HSE gives tetragonal Ir4Ti4Zr5(110) surface (space group I4/m) (22.4 Å film) a work function of 3.43 eV.

r2SCAN+SOC gives the (11-20) surface of CuGePSe (space group R3m) (5.8 Å film) a theoretical electronic band gap of 0.00 eV.

TPSS gives Ba2SrCaTe4 (space group P2/m) a volume per atom of 39.5 Å³ per atom.

HSE predicts that monoclinic Co7Ga3(010) surface (space group C2/m) (4.0 Å film) has a theoretical electronic band gap of 0.00 eV.

PET-OMat-S (machine-learned potential) predicts that CaCuIn (space group P-62m) has a bulk modulus B_0 of 49 GPa.

r²SCAN gives a (100) film of Cs2MoOF5 (about 10 Å thick ({110} on the underlying cubic axes), with Br for the outermost F) an electron affinity of 4.23 eV.

GGA-PBEsol gives monoclinic C3Ge2Si3 (space group Pm) a D(E) averaged from about 0.4 eV below to about 0.4 eV above E_F of 0.166 states/eV per atom.

PBEsol+DMFT gives Fe5Pt4Pd (space group P4/mmm) a largest screened d-shell local moment in the paramagnetic phase of 2.666 μ_B and a largest instantaneous d-electron local moment of 2.863 μ_B.

r²SCAN predicts that tetragonal In2Pd3Zn (space group P4/mmm) has a cell length a of 3.186 Å, a unit-cell parameter c of 9.619 Å, a ρ_calc of 10.45 g/cc, an average distance from each atom to its closest neighbor of 2.743 Å and a shortest nearest-neighbor distance of 2.677 Å.

HSE gives PdZrAs2 (space group P4/nmm) (remark: doubtful: it includes the strain energy of another functional's geometry) a ΔE_f of -0.90 eV/atom.

GGA-PBEsol gives the (110) surface of Ta3Mo3C4 (space group P4mm) (8.8 Å film) a theoretical electronic band gap of 0.00 eV.

HSE gives an arsenic atom occupying a tantalum lattice site (As_Ta) in L12 Co3Ta (1 in 8) a D(E) averaged from about 0.4 eV below to about 0.4 eV above E_F of 0.377 states/eV per atom.

GGA-PBEsol gives the (100) face of tetragonal uranium oxide selenide (UOSe) (space group P4/nmm) (5.7 Å film) a surface energy of 1.18 J m-2.

mBEEF gives the (001) surface of HfAuIn (space group Cmcm) (5.1 Å film) a D(E) averaged from about 0.2 eV below to about 0.2 eV above E_F of 0.758 states/eV per atom.

r²SCAN gives a (100) thin film of HfMn2P2 (about 8 Å thick (on the ordered crystal's own axes), with Cr for the outermost Mn) (remark: doubtful) a work function of 4.21 eV.

r²SCAN predicts that tetragonal Ag2BeI4(101) surface (space group I-42m) (16.7 Å film) has a surface energy of 0.10 J m-2.